DFT results

4H-SiC (P6₃mc), Si-site Zn, 4H polytype, charge -1, spin 1/2, on the hexagonal site of Si, about Cs symmetry, nucleus: C with 3 Si at 1.82 to 1.83 Å and 1 Zn at 2.00 Å, 3.35 Å from the atom with the most spin, mean of 2 alike; r2SCAN on HSE06 geometries (remark: in a test radical the isotropic part was over 25% off the all-electron value); ¹³C isotropic hyperfine parameter a_iso 10.4 MHz; ¹³C anisotropic hyperfine parameter b (A∥ = a + 2b) 7.37 MHz